First-principles data

The neutral aluminum vacancy (VAl) in Al3Co2RhHf3 (space group P31m) (27-atom simulation cell) was studied in r2SCAN, where its mean outward relaxation of the nearest neighbours around the defect equals -0.073 Å and its maximum host-atom displacement Δr_max equals 0.322 Å.
The neutral nickel vacancy (VNi) in half-Heusler MnNiSb (space group F-43m) (24-atom simulation cell) was studied in PBEsol, where its mean outward relaxation of the nearest neighbours around the defect equals -0.058 Å and its maximum host-atom displacement Δr_max equals 0.069 Å.
A neutral Ga vacancy in MgZnGa (space group C2/m) (24-atom cell) was studied in r2SCAN (remark: doubtful: a label or description may not fit the structure that was computed), where its mean outward relaxation of the nearest neighbours around the defect equals -0.268 Å.
The neutral antimony vacancy (VSb) (site 1 of 2) in BiSb2GaTe6 (space group P1) (30-atom simulation cell) was studied in r²SCAN+D3(BJ), where its mean outward relaxation of the nearest neighbours around the defect equals -0.215 Å and its maximum host-atom displacement Δr_max equals 0.980 Å.
Within PBEsol, neutral chlorine on the bromine site (ClBr) in Li4Cl3Br (space group Pm-3m) (32-atom simulation cell) is found to have a mean outward relaxation of the nearest neighbours around the defect of -0.068 Å and a maximum host-atom displacement Δr_max of 0.068 Å.
The neutral iron vacancy (VFe) (next to 4 Co and 4 Fe) in CoFe3Mn (space group I4mm) (25-atom simulation cell) was studied in PBEsol, where its mean outward relaxation of the nearest neighbours around the defect equals -0.042 Å and its maximum host-atom displacement Δr_max equals 0.051 Å.
The neutral yttrium vacancy (VY) in ScYB4 (space group P6/mmm) (24-atom simulation cell) was studied in r2SCAN, where its mean outward relaxation of the nearest neighbours around the defect equals 0.005 Å and its maximum host-atom displacement Δr_max equals 0.033 Å.
The neutral hafnium vacancy (VHf) (next to 2 C and 3 N) in Hf8C4N3 (space group C2/m) (30-atom simulation cell) was studied in r2SCAN, where its mean outward relaxation of the nearest neighbours around the defect equals 0.101 Å and its maximum host-atom displacement Δr_max equals 0.118 Å.
Within r2SCAN, the neutral copper vacancy (VCu) in CuIrCa4 (space group C2/c) (24-atom simulation cell) is found to have a mean outward relaxation of the nearest neighbours around the defect of 0.045 Å and a maximum host-atom displacement Δr_max of 0.098 Å.
Within r2SCAN, the neutral palladium vacancy (VPd) (site 1 of 4) in AuPd8Ca3 (space group Cm) (36-atom simulation cell) is found to have a mean outward relaxation of the nearest neighbours around the defect of -0.075 Å and a maximum host-atom displacement Δr_max of 0.101 Å.
Within HSE06, the neutral oxygen vacancy (VO) in ScLiC2O6 (space group R-3) (30-atom simulation cell) is found to have a mean outward relaxation of the nearest neighbours around the defect of -0.294 Å and a maximum host-atom displacement Δr_max of 0.497 Å.
Within r2SCAN, the neutral gallium vacancy (VGa) (site 3 of 3) in Ga4ZnSr2Ge3 (space group P-4m2) (30-atom simulation cell) is found to have a mean outward relaxation of the nearest neighbours around the defect of -0.027 Å and a maximum host-atom displacement Δr_max of 0.168 Å.
A neutral Mn vacancy (site 4 of 4) in TiTa3Mn8 (space group P3m1) (36-atom cell) was studied in PBEsol, where its mean outward relaxation of the nearest neighbours around the defect equals -0.041 Å and its maximum host-atom displacement Δr_max equals 0.097 Å.
Neutral phosphorus on the palladium site (PPd) (4-fold site) in AuPd3La2P4 (space group P-4m2) (40-atom simulation cell) was studied in r2SCAN, where its mean outward relaxation of the nearest neighbours around the defect equals 0.154 Å and its maximum host-atom displacement Δr_max equals 0.194 Å.
The neutral antimony vacancy (VSb) in TaTi2Sb (space group P4_2/mmc) (32-atom simulation cell) was studied in r2SCAN, where its mean outward relaxation of the nearest neighbours around the defect equals -0.003 Å and its maximum host-atom displacement Δr_max equals 0.052 Å.
Within r2SCAN, the neutral gallium vacancy (VGa) (site 1 of 4) in Ga4In4As7Sb (space group Pm) (32-atom simulation cell) is found to have a mean outward relaxation of the nearest neighbours around the defect of -0.280 Å and a maximum host-atom displacement Δr_max of 0.321 Å.
Within r2SCAN, neutral lanthanum on the strontium site (LaSr) in Ti2LaSrO6 (space group Pmn2_1) (40-atom simulation cell) is found to have a mean outward relaxation of the nearest neighbours around the defect of -0.034 Å and a maximum host-atom displacement Δr_max of 0.078 Å.
The neutral arsenic vacancy (VAs) (site 1 of 2) in cadmium diarsenide (CdAs2) (space group Pna2_1) (24-atom simulation cell) was studied in r2SCAN, where its mean outward relaxation of the nearest neighbours around the defect equals -0.030 Å and its maximum host-atom displacement Δr_max equals 0.498 Å.
The neutral iridium vacancy (VIr) in Ir3MnLa2 (space group R-3m) (24-atom simulation cell) was studied in r2SCAN, where its mean outward relaxation of the nearest neighbours around the defect equals 0.008 Å and its maximum host-atom displacement Δr_max equals 0.168 Å.
The neutral tin vacancy (VSn) in SnAu4Mg2 (space group C2/m) (42-atom simulation cell) was studied in r2SCAN, where its mean outward relaxation of the nearest neighbours around the defect equals -0.193 Å and its maximum host-atom displacement Δr_max equals 0.815 Å.
The neutral tantalum vacancy (VTa) (site 2 of 5) in Ta5Zr3C8 (space group Cm) (48-atom simulation cell) was studied in r2SCAN, where its mean outward relaxation of the nearest neighbours around the defect equals 0.085 Å and its maximum host-atom displacement Δr_max equals 0.106 Å.
The neutral tellurium vacancy (VTe) (site 1 of 6) in Ge3BiGaTe6 (space group Cm) (33-atom simulation cell) was studied in rVV10, where its mean outward relaxation of the nearest neighbours around the defect equals 0.296 Å and its maximum host-atom displacement Δr_max equals 0.316 Å.
Within PBEsol, a neutral Sc vacancy (13-fold site) in Sc8AgGa2 (space group C2/m) (33-atom cell) (remark: doubtful: a label or description may not fit the structure that was computed) is found to have a mean outward relaxation of the nearest neighbours around the defect of -0.186 Å.
Within r2SCAN, the neutral tin vacancy (VSn) (next to 4 Se and 2 Te) in SnPbSeTe (space group Pmm2) (32-atom simulation cell) is found to have a mean outward relaxation of the nearest neighbours around the defect of 0.131 Å and a maximum host-atom displacement Δr_max of 0.314 Å.
Within r2SCAN, the neutral platinum vacancy (VPt) in AuPtTi (space group I4mm) (27-atom simulation cell) is found to have a mean outward relaxation of the nearest neighbours around the defect of -0.056 Å and a maximum host-atom displacement Δr_max of 0.214 Å.
Within r2SCAN, the neutral phosphorus vacancy (VP) (next to 2 Al, 1 Ga and 1 P) in AlGaP2 (space group P2/m) (48-atom simulation cell) is found to have a mean outward relaxation of the nearest neighbours around the defect of -0.281 Å and a maximum host-atom displacement Δr_max of 0.469 Å.
The neutral platinum vacancy (VPt) in CuPt (space group I4_1/amd) (32-atom simulation cell) was studied in r2SCAN, where its mean outward relaxation of the nearest neighbours around the defect equals -0.053 Å and its maximum host-atom displacement Δr_max equals 0.086 Å.
Within r2SCAN, the neutral ruthenium vacancy (VRu) (next to 3 Al, 4 Nb and 1 Ti) in AlRu4Nb2Ti (space group R-3m) (32-atom simulation cell) is found to have a mean outward relaxation of the nearest neighbours around the defect of -0.080 Å and a maximum host-atom displacement Δr_max of 0.156 Å.
The neutral niobium vacancy (VNb) (site 2 of 2) in Nb2LuYO8 (space group P2) (24-atom simulation cell) was studied in r2SCAN (remark: doubtful: a label or description may not fit the structure that was computed), where its mean outward relaxation of the nearest neighbours around the defect equals 0.171 Å.
Within r2SCAN, a neutral Nb vacancy in Zr3Nb2Ge3 (space group P63/mcm) (32-atom cell) is found to have a mean outward relaxation of the nearest neighbours around the defect of -0.020 Å and a maximum host-atom displacement Δr_max of 0.057 Å.
Within r2SCAN, the neutral tantalum vacancy (VTa) (3-fold site) in IrTa4C2 (space group P2_1/m) (28-atom simulation cell) is found to have a mean outward relaxation of the nearest neighbours around the defect of 0.039 Å and a maximum host-atom displacement Δr_max of 0.146 Å.
Within r2SCAN, a neutral Ge vacancy in Co3Ga3Ge (space group R-3m) (28-atom cell) is found to have a mean outward relaxation of the nearest neighbours around the defect of 0.082 Å and a maximum host-atom displacement Δr_max of 0.143 Å.